non-crystalline arsenic-antimony-selenium (40 at.% As, 23 at.% Sb and 37 at.% Se) / r2SCAN (remark: a learned potential made the glass) / static dielectric constant: 20.4
non-crystalline germanium-arsenic-selenium-sulfur (24 at.% Ge, 23 at.% As, 25 at.% Se and 28 at.% S) / r²SCAN with HSE06's shift (remark: a learned potential made the glass; this method failed a lab check: Tauc gap, between like materials) / theoretical E_Tauc: 1.64 eV
amorphous C40B30N30 at 3.587 g/cm³ / r²SCAN with HSE06's shift (remark: a learned potential made the glass; this method failed a lab check: refractive index) / index of refraction at 633 nm: 2.367
amorphous Ge33As27Te32.8Se7.2 / HSE06 (remark: a learned potential made the glass) / theoretical band gap excluding tail states: 1.42 eV
non-crystalline Si30.6Sr10.5Al2.6O18N38.3 / r2SCAN (remark: a learned potential made the glass) / static dielectric constant: 9.46
non-crystalline Si16B9.4Al7La6.6O50N11 / r2SCAN (remark: a learned potential made the glass) / static dielectric constant: 8.57
non-crystalline (Hf0.78Si0.17Zr0.05)O2 / r2SCAN (remark: a learned potential made the glass) / static dielectric constant: 16.2
non-crystalline C:H (7 at.% H, ρ = 3.345 g/cm³) / r²SCAN+rVV10 (remark: a learned potential made the glass) / E: 888 GPa / mean coordination: 3.89 / average bond distance: 1.519 Å / E_form: 0.588 eV per atom / calculated pressure: 25 GPa